Calculated properties

| formula | case | functional | remark | result |
|---|---|---|---|---|
| gas-phase dissociative ionization e⁻ + SnCl2(NEtMe) → SnCl2 + NEtMe⁺ (rearranged) + 2 e⁻ | - | CCSD(T)//ωB97X-D3(BJ) | not checked against measurements | thermodynamic threshold (T = 0 K) 6.29 eV |
| wurtzite AlN with Zn on 12.5% of the cation sites and Ge on 12.5% of the cation sites | stress-free, one quasi-random Al36Zn6Ge6N48 cell, uniform polarization reversal through the layered hexagonal structure | r2SCAN+rVV10 | this method missed its lab check; real films switch at far lower fields | intrinsic coercive field from max. dE/dP along the path, forward switching 36.4 MV/cm; backward-switching intrinsic E_c, from the steepest gradient of the energy–polarization path 35.7 MV/cm |